alpha-calcium fluoride, F–Y defect pair (F_i–Y_Ca), energetically preferred configuration in each charge state / HSE06 (remark: the supercell may bias an open shell's anisotropy; not checked against measurements) / (+1/0) charge transition level above the VBM at -1.5% hydrostatic volume change 1.382 eV / (+1/0) charge transition level above the VBM at +1.5% hydrostatic volume change 1.431 eV / charge transition level ε(+1/0) relative to the VBM at -2% biaxial strain in the (001) plane, most favorable defect orientation 1.299 eV / charge transition level ε(+1/0) relative to the VBM at +2% biaxial strain in the (001) plane, most favorable defect orientation 1.336 eV / (+1/0) charge transition level above the VBM at -1% strain under uniaxial stress along [110], most favorable defect orientation 1.410 eV / (+1/0) charge transition level above the VBM at +1% strain under uniaxial stress along [110], most favorable defect orientation 1.412 eV
zinc-blende ZnSe (F-43m), Ge on Zn's site, in its lowest form at each charge / HSE06 (remark: not checked against measurements) / (+1/0) charge transition level above the VBM at -1.5% hydrostatic volume change 1.292 eV / (+1/0) charge transition level above the VBM at +1.5% hydrostatic volume change 1.246 eV / Fermi level above EV at which the stable charge state changes between +1 and 0, with -2% biaxial strain in the (001) plane 1.230 eV / Fermi level above EV at which the stable charge state changes between +1 and 0, with +2% biaxial strain in the (001) plane 1.140 eV / ε(+1/0) − E_VBM under [110] uniaxial stress at -1% strain 1.227 eV / ε(+1/0) − E_VBM under [110] uniaxial stress at +1% strain 1.233 eV
monoclinic hafnium dioxide, Sn–Sn defect pair (Sn_Hf–Sn_Hf), energetically preferred configuration in each charge state / HSE06 (remark: its two charges lie on unlike sites or axes; not checked against measurements) / (0/-2) charge transition level above the VBM at -1.5% hydrostatic volume change 4.617 eV / (0/-2) charge transition level above the VBM at +1.5% hydrostatic volume change 4.304 eV / Fermi level above EV at which the stable charge state changes between 0 and -2, with -2% biaxial strain in the (001) plane 4.787 eV / Fermi level above EV at which the stable charge state changes between 0 and -2, with +2% biaxial strain in the (001) plane 4.146 eV / ε(0/-2) − E_VBM under [100] uniaxial stress at -1% strain 4.542 eV / ε(0/-2) − E_VBM under [100] uniaxial stress at +1% strain 4.361 eV
monoclinic ZrO2 (P21/c), Ga on Zr's site next to a vacancy of O, in its lowest form at each charge / HSE06 (remark: its two charges lie on unlike sites or axes; not checked against measurements) / (+1/-1) charge transition level above the VBM at -1.5% hydrostatic volume change 3.799 eV / (+1/-1) charge transition level above the VBM at +1.5% hydrostatic volume change 3.758 eV / Fermi level above EV at which the stable charge state changes between +1 and -1, with -2% biaxial strain in the (001) plane 3.909 eV / Fermi level above EV at which the stable charge state changes between +1 and -1, with +2% biaxial strain in the (001) plane 3.738 eV / ε(+1/-1) − E_VBM under [100] uniaxial stress at -1% strain 3.803 eV / ε(+1/-1) − E_VBM under [100] uniaxial stress at +1% strain 3.742 eV
4H-silicon carbide, Ga–Ga defect pair (Ga_Si–Ga_Si), energetically preferred configuration in each charge state / HSE06 (remark: the spin is unsure; not checked against measurements) / (0/-1) charge transition level above the VBM at -1.5% hydrostatic volume change 0.362 eV / (0/-1) charge transition level above the VBM at +1.5% hydrostatic volume change 0.347 eV / Fermi level above EV at which the stable charge state changes between 0 and -1, with -2% biaxial strain in the (001) plane 0.378 eV / Fermi level above EV at which the stable charge state changes between 0 and -1, with +2% biaxial strain in the (001) plane 0.185 eV / (0/-1) charge transition level above the VBM at -1% strain under uniaxial stress along [100], most favorable defect orientation 0.361 eV / (0/-1) charge transition level above the VBM at +1% strain under uniaxial stress along [100], most favorable defect orientation 0.335 eV
wurtzite gallium(III) nitride, Zn–Ca defect pair (Zn_Ga–Ca_Ga), energetically preferred configuration in each charge state / HSE06 (remark: the pair may not be bound; its two charges lie on unlike sites or axes; not checked against measurements) / (-1/-2) charge transition level above the VBM at -1.5% hydrostatic volume change 1.398 eV / (-1/-2) charge transition level above the VBM at +1.5% hydrostatic volume change 1.357 eV / Fermi level above EV at which the stable charge state changes between -1 and -2, with -2% biaxial strain in the (001) plane 1.334 eV / Fermi level above EV at which the stable charge state changes between -1 and -2, with +2% biaxial strain in the (001) plane 1.280 eV / (-1/-2) charge transition level above the VBM at -1% strain under uniaxial stress along [100], most favorable defect orientation 1.330 eV / (-1/-2) charge transition level above the VBM at +1% strain under uniaxial stress along [100], most favorable defect orientation 1.348 eV
diamond-cubic Ge (Fd-3m), Bi on Ge's site next to P on Ge's site, in its lowest form at each charge / HSE06 (remark: the pair may not be bound) / (+2/0) charge transition level above the VBM at -1.5% hydrostatic volume change 0.237 eV / (+2/0) charge transition level above the VBM at +1.5% hydrostatic volume change 0.262 eV / charge transition level ε(+2/0) relative to the VBM at -2% biaxial strain in the (001) plane, most favorable defect orientation 0.119 eV / charge transition level ε(+2/0) relative to the VBM at +2% biaxial strain in the (001) plane, most favorable defect orientation 0.087 eV / (+2/0) charge transition level above the VBM at -1% strain under uniaxial stress along [110], most favorable defect orientation 0.164 eV / (+2/0) charge transition level above the VBM at +1% strain under uniaxial stress along [110], most favorable defect orientation 0.199 eV